First-principles data

Calculations on Zn2Mg5Ca (Immm) with r²SCAN yield an EFG Vzz (Ca) of 1.80 ×10²¹ V/m², an EFG asymmetry (Ca) of 0.20, a Ca NQCC (absolute value) of 1.78 MHz, a highest-frequency Ca NQR line of 0.380 MHz, an EFG Vzz (Zn) of 3.49 ×10²¹ V/m² and an EFG asymmetry (Zn) of 0.17.

Calculations on CdIn2TiO6 (R3) with r²SCAN yield an EFG Vzz (Cd) of 9.85 ×10²¹ V/m², an EFG asymmetry (Cd) of 0.00, an EFG Vzz (Ti) of 2.18 ×10²¹ V/m², an EFG asymmetry (Ti) of 0.00, a Ti NQCC (absolute value) of 13.0 MHz and a highest-frequency Ti NQR line of 2.79 MHz.

With r²SCAN, we obtain for Ag4Ca3Ba2 (P21/c) an EFG Vzz (Ba) of -3.78 ×10²¹ V/m², an EFG asymmetry (Ba) of 0.71, a Ba NQCC (absolute value) of 21.6 MHz and a highest-frequency Ba NQR line of 11.7 MHz.

With r²SCAN, we obtain for Y3SiSe2 (Immm) an EFG Vzz (Si) of 0.98 ×10²¹ V/m², an EFG asymmetry (Si) of 0.37, an EFG Vzz (Se) of -2.22 ×10²¹ V/m² and an EFG asymmetry (Se) of 0.23.

Calculations on BePH3 (C2) with r2SCAN+rVV10 yield an EFG Vzz (Be) of 0.35 ×10²¹ V/m², an EFG asymmetry (Be) of 0.65, a Be NQCC (absolute value) of 0.447 MHz, a highest-frequency Be NQR line of 0.239 MHz, an EFG Vzz (P) of -9.25 ×10²¹ V/m² and an EFG asymmetry (P) of 0.84.

With r²SCAN, we obtain for SrCa6O17P4 (R-3m) an EFG Vzz (Sr) of 6.91 ×10²¹ V/m², an EFG asymmetry (Sr) of 0.00, a Sr NQCC (absolute value) of 51.0 MHz, a highest-frequency Sr NQR line of 8.50 MHz, an EFG Vzz (Ca) of 2.61 ×10²¹ V/m² and an EFG asymmetry (Ca) of 0.50.

Calculations on Ga2In7Sr3 (Cmmm) with r²SCAN yield an EFG Vzz (Ga) of 0.79 ×10²¹ V/m², an EFG asymmetry (Ga) of 0.22, a Ga NQCC (absolute value) of 3.26 MHz and a highest-frequency Ga NQR line of 1.64 MHz.

Calculations on SnGaV4C2 (P-6m2) with r²SCAN yield an EFG Vzz (C) of 0.12 ×10²¹ V/m² and an EFG asymmetry (C) of 0.06.

Calculations on ThLi2K2Se4 (C2/m) with r2SCAN+rVV10 yield an EFG Vzz (K) of -0.38 ×10²¹ V/m², an EFG asymmetry (K) of 0.52, a K NQCC (absolute value) of 0.550 MHz, a highest-frequency K NQR line of 0.287 MHz, an EFG Vzz (Li) of 0.032 ×10²¹ V/m² and an EFG asymmetry (Li) of 0.91.

With r²SCAN, we obtain for InScO3 (P63/mmc) an EFG Vzz (Sc) of -2.02 ×10²¹ V/m², an EFG asymmetry (Sc) of 0.00, a Sc NQCC (absolute value) of 10.8 MHz, a highest-frequency Sc NQR line of 2.31 MHz, an EFG Vzz (In) of 10.4 ×10²¹ V/m² and an EFG asymmetry (In) of 0.00.

Calculations on ordered NiGa0.25Al0.75 (P4/mmm) with r²SCAN yield an EFG Vzz (Ga) of -1.21 ×10²¹ V/m², an EFG asymmetry (Ga) of 0.00, a Ga NQCC (absolute value) of 4.99 MHz and a highest-frequency Ga NQR line of 2.49 MHz.

Calculations on SrLaAgTeSe2 (Cmcm) with r2SCAN+rVV10 yield an EFG Vzz (Ag) of 3.03 ×10²¹ V/m², an EFG asymmetry (Ag) of 0.11, an EFG Vzz (Sr) of -3.31 ×10²¹ V/m², an EFG asymmetry (Sr) of 0.09, a Sr NQCC (absolute value) of 24.4 MHz and a highest-frequency Sr NQR line of 4.06 MHz.